Simulation summary

formula & case & theory & total spin moment m$_{s}$ of the cell [μ_B] & highest spin magnetic moment among all atomic sites [μ_B] \\
\hline
powellite (calcium molybdenum oxide) & iridium dopant on a calcium site, 1 in every 8 substituted & r2SCAN+rVV10 & 3 & 2.170 \\